DFT results

compound	space group	system	theory	result
calcium sulfate	F-43m, No. 216	+2% uniaxial strain along [111]	PBE	energy relative to the unstrained cell 0.718 meV/atom; uniaxial stress, positive in tension 0.525 GPa
manganese silicon nitride	Pna21, No. 33	+3% shear strain between [100] and [001]	MACE-MPA-0 (machine-learned potential)	energy relative to the unstrained cell 1.507 meV/atom; shear stress 1.463 GPa
Al4PAs3	Pmm2	+1% biaxial strain in the (001) plane	CHGNet 0.3.0 (machine-learned potential)	energy relative to the unstrained cell 0.510 meV/atom; mean in-plane stress, positive in tension 0.342 GPa
GaNi2As	Pmc21, No. 26	+1.5% shear strain between [010] and [001]	PET-OMat-S (machine-learned potential)	energy relative to the unstrained cell 0.842 meV/atom; shear stress 1.325 GPa
GaScO3	C2/m, No. 12	-1% uniaxial strain along [100]	PET-OMat-S+D3(BJ) (machine-learned potential)	energy relative to the unstrained cell 0.564 meV/atom; uniaxial stress, positive in tension -1.459 GPa
ordered W0.875Mo0.125	P-4m2, No. 115	-1.5% uniaxial strain along [110]	GFN1-xTB (tight binding)	energy relative to the unstrained cell 1.764 meV/atom; uniaxial stress, positive in tension -2.012 GPa
silica	Ima2, No. 46	-1% uniaxial strain along [100]	non-SCC DFTB (tight binding)	energy relative to the unstrained cell 0.180 meV/atom; uniaxial stress, positive in tension -0.320 GPa
ordered Hf0.75Zr0.25Mo2	R3m, No. 160	+0.8% biaxial strain in the (0001) plane	PET-OMAD-S (machine-learned potential)	energy relative to the unstrained cell 1.494 meV/atom; mean in-plane stress, positive in tension 1.677 GPa